the gas-phase dissociative electron attachment e⁻ + AlH2(tBu) → AlH2⁻ + tBu / PBE0-D3(BJ)//ωB97X-D3(BJ) (remark: not checked against measurements) / thermodynamic energy threshold E_thr at 0 K: 1.69 eV
S vacancy near the interface of amorphous HfO2 on single-layer MoS2, 1.5 Å into the monolayer MoS2 from interface 1, total charge 0, reaction: the S vacancy + H2 → 2 H on its cations / r2SCAN+rVV10 (remark: one path at one site in one model; not checked against measurements) / reaction energy: -0.43 eV
gas-phase dissociation TaCl(NMe2) → TaCl + NMe2 / ωB97M-V//ωB97X-D3(BJ) (remark: not checked against measurements; a ground state's spin is unsure; spin-contaminated) / 0 K bond dissociation energy: 4.18 eV
second transition state in the aqueous cleavage of the Si-N bond of Si(NHSiH3)(NH2)2-NH2 (a cluster model of silicon nitride) by HF with H3O⁺, 3 further explicit waters, etchant at 1 mol/L, its parts already together, associative path; at this point: 2 H transfers / B3LYP-D4/C-PCM / Si-N bond distance (bond to the leaving group): 1.702 Å / imaginary frequency magnitude: 699 cm-1
InGaZnO4 (P2/m), Fe on Ga's site, Ga and Zn ordered in rows, charge +1, spin 2, about Cs symmetry, nucleus: Ga with 5 O at 1.87 to 2.15 Å, 3.32 Å from the atom with the most spin, mean of 2 alike / HSE06 (remark: the isotropic part lacks core polarization) / gallium-69 hyperfine parameter along the principal axis of weakest coupling: 6.42 MHz / middle principal value of A(⁶⁹Ga) by magnitude: 7.07 MHz / largest-magnitude principal value of the ⁶⁹Ga hyperfine tensor: 9.39 MHz
trigonal diniobium nitride (P-31m, No. 162), vacancy-assisted W migration, substituting for Nb, as a complex with a vacant Nb site / r2SCAN / tungsten Bader net charge in the minimum-energy state: 0.40 e / μ(W) in the lowest-energy state: 0.0 Bohr magnetons / ΔV_rel (ground state): -6.4 Å3 / d_min(W-N) in the lowest-energy configuration: 2.10 Å
alpha-quartz GeO2 (P3121), N on O's site, charge 0, spin 1/2, about C1 symmetry, nucleus: O with 2 Ge at 1.74 to 1.75 Å, 2.98 Å from the atom with the most spin / r2SCAN on HSE06 geometries / ¹⁷O nuclear quadrupole coupling e²Qq/h: -7.31 MHz / Voronoi atomic spin population ρ: 0.019 electrons
P21/c ZrO2 with 6.25% of the cations replaced by Ga, charge-balanced by O vacancies at 1.56% site concentration, cell and ions relaxed to zero stress, single Zr30Ga2O63 SQS cell / PBEsol (remark: not checked against measurements) / average high-frequency dielectric constant ε∞: 5.22